DFT results

In experiments on SnO (P4/nmm), the electron affinity is 3.8 eV (printed film about 4 nm thick, UPS). Within r2SCAN+rVV10, the (130) surface of SnO (Pmn21) (ending in O (out of SnO) over Sn (out of SnO) and SnO, from the bulk band edges) is found to have an electron affinity χ of 3.48 eV.
Thulium on the magnesium site (Tm_Mg) in Mg6TiO8 (Fm-3m) (growth conditions most conducive to defect formation) was studied in r2SCAN with HSE06 band edges, where its formation energy at the VBM for charge state +1 equals -2.81 eV and its formation energy at the VBM for charge state 0 equals 1.79 eV.
Within r2SCAN with HSE06 band edges, Cr on Zr's site in c-Zr3N4 (I-43d) is found to have an emission bandwidth at 300 K for electron capture by a center of charge 0 of 0.43 eV.
Within PBE0, the carbon-zinc pair (C_O–Zn_In) in bixbyite In2O3 (remark: C_O–Zn_In(+5) may not be converged) is found to have a (5+/3+) thermodynamic transition level above the valence band edge of 2.29 eV.
The (103) surface of BaNbRhAs2 (I-4m2) (ending in Rh over As) was studied in r2SCAN, where its electron work function equals 3.74 eV.
A selenium-on-cadmium antisite defect (Se_Cd) in Cd5SeS4 (R3m) (site 3a: 0 0 0.8) was studied in r2SCAN+rVV10 with HSE06 band edges (remark: further charges may be stable), where its (1+/0) thermodynamic transition level above the valence band edge equals 0.34 eV, its (1+/0) thermodynamic transition level below the conduction band edge equals 1.37 eV, its (0/1-) thermodynamic transition level above the valence band edge equals 1.54 eV, its (0/1-) thermodynamic transition level below the conduction band edge equals 0.17 eV, its (1-/2-) thermodynamic transition level above the valence band edge equals 1.66 eV and its (1-/2-) thermodynamic transition level below the conduction band edge equals 0.05 eV.
The strontium-strontium pair (Sr_La–Sr_La) in hexagonal La2O3 (P-3m1) was studied in HSE06 (remark: the host may rearrange around Sr_La–Sr_La(0)), where its pairing energy for neutral defects (energy cost of separating the pair) equals 1.37 eV.
Nb2Se3 (P21/m) was studied in r2SCAN+rVV10, where its exfoliation energy normalised by in-plane area equals 24.2 meV/Å^2, its E_exf per atom equals 82 meV atom⁻¹, its E_exf (lower-energy stacking) equals 33.6 meV/Å^2, its N(EF) of the monolayer equals 0.30 per eV per atom and its work function W of the 2D sheet equals 4.84 eV.
Within HSE06, Sb on Se's site in AlSiSe3 (P-31m) is found to have a (1+/0) thermodynamic transition level above the valence band edge of 1.13 eV, a (1+/0) thermodynamic transition level below the conduction band edge of 1.38 eV, a (0/1-) thermodynamic transition level above the valence band edge of 1.43 eV and a (0/1-) thermodynamic transition level below the conduction band edge of 1.08 eV.
Within r2SCAN+rVV10 with HSE06 band edges, Te vacancy in AgBiSnTe3 (P21/m) (site 2e at 0.73 0.25 0.98, in the growth that favours it most) (remark: further charges may be stable; By its imaginary polar vibration the perfect crystal would distort at 0 K, and these numbers are for the undistorted form) is found to have a formation energy with the Fermi level at midgap of 1.01 eV.
Within HSE06, trigonal YOF (10-11) (F termination above Y, from the bulk band edges) is found to have an ionization potential of 8.23 eV.
An aluminum monovacancy (V_Al) in Ti2Pd2AlSb (I-42d) was studied in r2SCAN with HSE06 band edges, where its number of unpaired spins in charge state +3 equals 0.00, its number of unpaired spins in charge state +2 equals 1, its number of unpaired spins in charge state +1 equals 2, its number of unpaired spins in charge state 0 equals 3 and its number of unpaired spins in charge state -1 equals 2.
Within r2SCAN with HSE06 band edges, an oxygen monovacancy (V_O) in Mg3TeO6 (R-3) (18f site at (0.03, 0.2, 0.4), most favorable growth conditions for the defect) (remark: further charges may be stable) is found to have a formation energy with the Fermi level at midgap of 1.96 eV.
Nickel vacancy (V_Ni) diffusion in Ni2B (I4/mcm) (path: the easiest) was studied in r2SCAN on a learned potential's paths, where its migration barrier Em equals 1.26 eV.
Within RPA+ on HSE06's orbitals, Si migration by the interstitial mechanism in HfO2 (polar orthorhombic, charge +4) (remark: this method missed its lab check) is found to have a [0 0 1] migration barrier of 1.80 eV.
Within r2SCAN with HSE06 band edges, interstitial O in La2ZnPdO6 (P21/c) (remark: further charges may be stable) is found to have a ZPL energy for hole capture by the -2 charge state of 2.66 eV, a Franck-Condon shift dFC for capture of a hole by a center of charge -2 of 1.11 eV, a mean phonon energy ħω for hole capture at q = -2 of 45 meV, a lower bound on the Huang–Rhys factor S for hole capture in charge state -2 of 24.7, a ΔEb (classical, nonradiative hole capture, q = -2) of 0.54 eV and a luminescence peak if a centre of charge -2 captures a hole radiatively of 1.55 eV.
Within PBE0, the silicon-titanium pair (Si_Zr–Ti_Zr) in monoclinic ZrO2 (remark: some electrons of Si_Zr–Ti_Zr(-2) may be the host's own) is found to have a pairing energy for Si_Zr¹⁻ + Ti_Zr¹⁻ ⇌ (Si_Zr-Ti_Zr)²⁻ (energy cost of separating the pair) of 0.17 eV.
Within DD-RSH-CAM, a sulfur monovacancy (V_S) in Bi3GaS6 (Cmc21) (site 8b, x/a = 0.16, y/b = 0.03, z/c = 0.29) (remark: further charges may be stable) is found to have a (2+/0) thermodynamic transition level above the valence band edge of 1.61 eV and a (2+/0) thermodynamic transition level below the conduction band edge of 0.51 eV.
Within r2SCAN, interstitial ruthenium diffusion in SrTiO3 (tetragonal, charge state +4, unpaired electrons: 2) (remark: The search reached its limit of time before it had tried every likely hop, so a lower path is likelier than usual; The test that the top is a first-order saddle didn't settle; this method missed its lab check) is found to have a three-dimensional diffusion barrier of 0.53 eV.
Within HSE06, the (0001) surface of HgGa2Se2 (R-3m) (ending in Hg over Se, from the bulk band edges) is found to have an ionization potential of 5.69 eV.
Pt2AsTe (R3m) was studied in r2SCAN+rVV10, where its volume per atom equals 20.9 Å3/atom.
Mn2NbAl (110) (Fm-3m) (Mn2NbAl termination above Mn2NbAl) was studied in r2SCAN, where its Mn surface-atom displacement along the outward normal, referenced to the slab center equals -0.04 angstrom, its Nb surface-atom displacement along the outward normal, referenced to the slab center equals 0.00 angstrom and its Al surface-atom displacement along the outward normal, referenced to the slab center equals -0.10 angstrom.
A copper interstitial (Cu_i) in Sb2O3 (Pccn) was studied in r2SCAN with HSE06 band edges, where its ZPL energy for hole capture by the -1 charge state equals 2.29 eV, its Franck-Condon shift dFC for capture of a hole by a center of charge -1 equals 0.60 eV, its mean phonon energy ħω for hole capture at q = -1 equals 52 meV, its lower bound on the Huang–Rhys factor S for hole capture in charge state -1 equals 11.5, its ΔEb (classical, nonradiative hole capture, q = -1) equals 1.18 eV and its luminescence peak if a centre of charge -1 captures a hole radiatively equals 1.69 eV.
The random-alloy phase of Cr0.25Zn0.75O (P63/mmc) was studied in r2SCAN, where its average sphere-integrated spin moment magnitude per Cr atom equals 2.89 Bohr magnetons.